DFT results

[hybrid DFT (HSE06)] AlNi2Mo (P4/mmm), [110], [001] shear strain component = +3%: near-Fermi-level density of states (DOS, window half-width ≈ 0.2 eV) = 0.597 states/eV per atom, mean carrier speed at the Fermi energy = 4.515 10⁵ m/s, elastic strain energy = 4.990 meV per atom, σ_shear = 4.423 GPa
[HISS] Al5W (R32), +2.4% [1-100] uniaxial strain: near-Fermi-level density of states (DOS, window half-width ≈ 0.2 eV) = 0.224 states/eV per atom, elastic strain energy = 4.696 meV per atom, uniaxial tensile stress (negative in compression) = 3.742 GPa
[r²SCAN+SOC] Pd2Ta3 (I4/mmm), +2% biaxial strain parallel to (001), zero out-of-plane strain: near-Fermi-level density of states (DOS, window half-width ≈ 0.2 eV) = 0.707 states/eV per atom, elastic strain energy = 18.91 meV per atom, average of the two in-plane principal stresses (tension taken as positive) = 8.714 GPa
[PBEsol+D3(BJ)] BiCa2Sb2 (Immm): near-Fermi-level density of states (DOS, window half-width ≈ 0.2 eV) = 0.394 states/eV per atom
[LAK] ZrScN2 (P4/mmm), -1% [110] uniaxial strain: near-Fermi-level density of states (DOS, window half-width ≈ 0.2 eV) = 0.217 states/eV per atom, mean carrier speed at the Fermi energy = 8.848 10⁵ m/s, elastic strain energy = 1.798 meV per atom, uniaxial tensile stress (negative in compression) = -4.720 GPa
[LDA (VWN)] Ag3Pt (Pm-3m), (111) plane strained biaxially by +2%: near-Fermi-level density of states (DOS, window half-width ≈ 0.2 eV) = 0.312 states/eV per atom
[rMGGAC] AgIBr6 (Fm-3m): near-Fermi-level density of states (DOS, window half-width ≈ 0.2 eV) = 0.109 states/eV per atom
[hybrid DFT (HSE06)] MoVGe4 (Cmmm): near-Fermi-level density of states (DOS, window half-width ≈ 0.2 eV) = 0.322 states/eV per atom
[DFT-PBEsol] MgZnGa (F-43m): near-Fermi-level density of states (DOS, window half-width ≈ 0.2 eV) = 0.325 states/eV per atom, mean carrier speed at the Fermi energy = 10.35 10⁵ m/s, arithmetic mean of the Voigt and Reuss shear moduli = 27.15 GPa, isotropic Young's modulus in the Voigt–Reuss–Hill (VRH) scheme = 70.26 GPa, C11 = 86.08 GPa, C12 = 42.23 GPa
[MN15-L] Zn7P (Fm-3m), with the lattice vectors of Cu7P: near-Fermi-level density of states (DOS, window half-width ≈ 0.2 eV) = 0.252 states/eV per atom
[hybrid DFT (HSE06)] Y2AsTe (R3m): near-Fermi-level density of states (DOS, window half-width ≈ 0.2 eV) = 0.445 states/eV per atom, mean carrier speed at the Fermi energy = 4.439 10⁵ m/s
[HSE03] NiCaAsN (P4/nmm): near-Fermi-level density of states (DOS, window half-width ≈ 0.2 eV) = 0.347 states/eV per atom